r²SCAN on HSE06 geometries run on monoclinic HfO2 [P21/c], Lu on Hf's site next to interstitial Cu, charge -1, spin 1/2, about C1 symmetry, nucleus: Lu with 7 O at 2.20 to 2.31 Å and 1 Cu at 2.64 Å, part of the defect, 2.64 Å from the atom with the most spin (remark: this charge is never the stable one; the isotropic part lacks core polarization) finished: isotropic ¹⁷⁵Lu hyperfine coupling a = -2.14 MHz, axial ¹⁷⁵Lu hyperfine coupling b (A∥ = a + 2b) = -0.37 MHz